When a neutral I vacancy (site 1 of 4) in I (C2) (24-atom cell, from the pure elements) is calculated with optPBE-vdW (remark: doubtful: it includes the strain energy of another functional's geometry), the formation enthalpy is 1.2 eV.
We ran DFT-LDA on a neutral Sn-on-Co antisite in La3Co2Sn7 (P2/m) (24-atom cell, from the pure elements) (remark: doubtful: it includes the strain energy of another functional's geometry) and found that its formation enthalpy is 1.1 eV.
We ran r2SCAN meta-GGA on a neutral V$_{\mathrm{Si}}$ center in Ga$_{2}$CaBaSi$_{2}$ (P6$_{3}$/mmc) (36-atom supercell, elemental reference states) and found that its formation enthalpy is 1.7 eV.
We ran PET-MAD-S 1.6 (machine-learned potential) on a neutral Ir$_{\mathrm{i}}$ center in In$_{3}$AgPdIrY$_{3}$ (P3) (27-atom supercell, elemental reference states) and found that its formation enthalpy is 1.4 eV.
We ran DFT (PBEsol) on a neutral O interstitial in BaSrNCl (R3m) (28-atom cell, from the pure elements) and found that its formation enthalpy is -2.8 eV.
We ran mBEEF on a neutral O vacancy (site 1 of 3) in InWO4F (C2/m) (42-atom cell, from the pure elements) (remark: doubtful: it includes the strain energy of another functional's geometry) and found that its formation enthalpy is 4.9 eV.
We ran MS-B86bl on a neutral V$_{\mathrm{Nb}}$ center (site 3 of 3) in Mo$_{3}$Nb$_{3}$CN$_{5}$ (P3m1) (48-atom supercell, elemental reference states) (remark: doubtful: it includes the strain energy of another functional's geometry) and found that its formation enthalpy is 1.0 eV.
When a neutral Zn interstitial in SrZn2P2 (P-3m1) (30-atom cell, from the pure elements) is calculated with r2SCAN meta-GGA, the formation enthalpy is 2.6 eV.
When a neutral Sc vacancy (next to 12 Al, 1 Hf and 3 Sc) in Sc3HfAl8 (Cm) (36-atom cell, from the pure elements) is calculated with HSE06 hybrid DFT (remark: doubtful: it includes the strain energy of another functional's geometry), the formation enthalpy is 2.9 eV.
We ran HSE06 hybrid DFT on a neutral V$_{\mathrm{Ni}}$ center in Ni$_{4}$RhTa (F-43m) (24-atom supercell, elemental reference states) (remark: doubtful: it includes the strain energy of another functional's geometry) and found that its formation enthalpy is 1.3 eV.
When a neutral Ag-on-Bi antisite (site 1 of 2) in LiAgBi2Se4 (P2/m) (32-atom cell, from the pure elements) is calculated with r2SCAN+SOC (remark: doubtful: it includes the strain energy of another functional's geometry), the formation enthalpy is 1.1 eV.
When a neutral V$_{\mathrm{In}}$ center (next to 5 Ag and 6 In) in In$_{6}$Ag$_{3}$Ni (P3m1) (30-atom supercell, elemental reference states) is calculated with r2SCAN meta-GGA (remark: doubtful), the formation enthalpy is 0.4 eV.
When a neutral V$_{\mathrm{Al}}$ center (site 2 of 2) in Al$_{3}$Ru$_{6}$TaTi$_{2}$ (P-3m1) (36-atom supercell, elemental reference states) is calculated with PET-OMat-S (machine-learned potential), the formation enthalpy is 4.8 eV.
When a neutral Cu$_{\mathrm{S}}$ center (5-fold site) in CuThKS$_{3}$ (Cmcm) (36-atom supercell, elemental reference states) is calculated with r2SCAN meta-GGA, the formation enthalpy is 5.2 eV.
We ran HSE06 hybrid DFT on a neutral V$_{\mathrm{Mo}}$ center in MoW$_{2}$Ta (F-43m) (32-atom supercell, elemental reference states) (remark: doubtful: it includes the strain energy of another functional's geometry) and found that its formation enthalpy is 4.3 eV.
When a neutral V$_{\mathrm{Sb}}$ center (4-fold site) in SnPd$_{4}$Ba$_{2}$Sb$_{3}$ (P-4m2) (30-atom supercell, elemental reference states) is calculated with DFT (PBEsol), the formation enthalpy is 2.1 eV.
When a neutral Sb vacancy (4-fold site) in Sr2Ni4SnSb3 (P-4m2) (30-atom cell, from the pure elements) is calculated with DFT (PBEsol), the formation enthalpy is 2.3 eV.
When a neutral V$_{\mathrm{Fe}}$ center in RhFeNb$_{6}$ (Pm-3) (32-atom supercell, elemental reference states) is calculated with r2SCAN meta-GGA, the formation enthalpy is 2.8 eV.
We ran r2SCAN+SOC on a neutral Al$_{\mathrm{Ga}}$ center (6-fold site) in Al$_{2}$Ga$_{2}$InN$_{5}$ (I4mm) (50-atom supercell, elemental reference states) and found that its formation enthalpy is -2.5 eV.
When a neutral V$_{\mathrm{F}}$ center in K$_{2}$RbH$_{2}$F (I4/mmm) (30-atom supercell, elemental reference states) is calculated with r2SCAN meta-GGA, the formation enthalpy is 6.4 eV.
We ran HSE06 hybrid DFT on a neutral V$_{\mathrm{Pt}}$ center (site 2 of 4) in SnPt$_{9}$Zr$_{2}$ (P4/mmm) (24-atom supercell, elemental reference states) (remark: doubtful: it includes the strain energy of another functional's geometry) and found that its formation enthalpy is 2.4 eV.
We ran HSE06 hybrid DFT on a neutral W-on-Mo antisite in WMo3 (Pm-3n) (32-atom cell, W-rich) (remark: doubtful: it includes the strain energy of another functional's geometry) and found that its formation enthalpy is 0.1 eV.
We ran PET-OMat-S (machine-learned potential) on a neutral Ga$_{\mathrm{Al}}$ center in AlGaRu$_{4}$Sc$_{2}$ (P4/mmm) (32-atom supercell, elemental reference states) and found that its formation enthalpy is 0.6 eV.
We ran PET-OMat-S (machine-learned potential) on a neutral V$_{\mathrm{Fe}}$ center (6-fold site) in NiFe$_{8}$Y$_{3}$ (R-3m) (36-atom supercell, elemental reference states) and found that its formation enthalpy is 1.4 eV.
When a neutral Zn$_{\mathrm{Cd}}$ center (site 2 of 2) in Zn$_{4}$Cd$_{2}$MgS$_{7}$ (Cm) (28-atom supercell, elemental reference states) is calculated with MACE-MPA-0 (machine-learned potential), the formation enthalpy is -0.3 eV.
When a neutral V$_{\mathrm{W}}$ center in MoWTa$_{2}$ (F-43m) (32-atom supercell, elemental reference states) is calculated with AM05 (remark: doubtful: it includes the strain energy of another functional's geometry), the formation enthalpy is 4.6 eV.
We ran r2SCAN+D3(BJ)-ATM+SOC on a neutral W vacancy in Ta2WCN2 (P1) (36-atom cell, from the pure elements) (remark: doubtful: it includes the strain energy of another functional's geometry) and found that its formation enthalpy is 3.8 eV.
When a neutral V$_{\mathrm{Pt}}$ center (site 2 of 4) in Sn$_{2}$Pt$_{9}$Hf (P4/mmm) (24-atom supercell, elemental reference states) is calculated with HSE06 hybrid DFT (remark: doubtful: it includes the strain energy of another functional's geometry), the formation enthalpy is 0.9 eV.
We ran r2SCAN+SOC on a neutral Zn$_{\mathrm{Mg}}$ center in Zn$_{3}$MgSeTe$_{3}$ (Pmm2) (32-atom supercell, elemental reference states) (remark: doubtful: it includes the strain energy of another functional's geometry) and found that its formation enthalpy is 1.2 eV.
When a neutral V$_{\mathrm{O}}$ center in Nb$_{4}$SrLi$_{3}$O$_{12}$ (Im-3) (40-atom supercell, elemental reference states) is calculated with DFT-LDA (remark: doubtful: it includes the strain energy of another functional's geometry), the formation enthalpy is 6.8 eV.
We ran HSE06 hybrid DFT on a neutral V$_{\mathrm{Se}}$ center (site 1 of 6) in Ge$_{8}$SSe$_{6}$Te (P1) (32-atom supercell, elemental reference states) (remark: doubtful: it includes the strain energy of another functional's geometry) and found that its formation enthalpy is 1.7 eV.
We ran r2SCAN meta-GGA on a neutral Ga-on-Y antisite (next to 4 Cu, 1 Ga and 3 Zn) in Y4Cu2ZnGa (R-3m) (32-atom cell, from the pure elements) and found that its formation enthalpy is 0.8 eV.